Computed values

r2SCAN gives the (010) surface of CuBS2 in Cc a surface energy γ of 0.49 J/m^2. r2SCAN+rVV10 gives the (010) surface of CsPbF3 (cesium lead fluoride) in Amm2 a surface energy γ of 0.17 J/m^2. r2SCAN gives the (011) surface of Ti3InO in Cmcm a surface energy γ of 1.78 J/m^2. r2SCAN predicts that the (100) surface of Mg2SnGeP4 in I-4 has a surface energy γ of 0.95 J/m^2. r2SCAN predicts that the (01-11) surface of LuPt2Ga2 in P-3m1 has a surface energy γ of 1.08 J/m^2. r2SCAN predicts that the (100) surface of CaSb2O4 in C2/m has a surface energy γ of 0.04 J/m^2. r2SCAN gives the (101) surface of KHg2AlTe4 in I222 a surface energy γ of 0.15 J/m^2. r2SCAN predicts that the (10-14) surface of Ta4C3 in R3m has a surface energy γ of 2.75 J/m^2. r2SCAN gives the (100) surface of CsBa2GeO4F in I4/mcm a surface energy γ of 0.60 J/m^2. r2SCAN gives the (01-13) surface of Cs2GeH3 in P3m1 a surface energy γ of 0.09 J/m^2. r2SCAN predicts that the (101) surface of ZnZr2WO8 in P-1 has a surface energy γ of 0.90 J/m^2. r2SCAN gives the (100) surface of Sc2S3 (scandium(III) sulfide) in C2/m a surface energy γ of 0.37 J/m^2. r2SCAN gives the (10-10) surface of Ti4GaC3 in P63/mmc a surface energy γ of 2.12 J/m^2. r2SCAN gives the (331) surface of TaVRe2 in Fm-3m a surface energy γ of 3.63 J/m^2. r2SCAN gives the (001) surface of HgAsP in P41212 a surface energy γ of 0.25 J/m^2. r2SCAN gives the (110) surface of CuBe2AlSe4 in I-4 a surface energy γ of 0.86 J/m^2.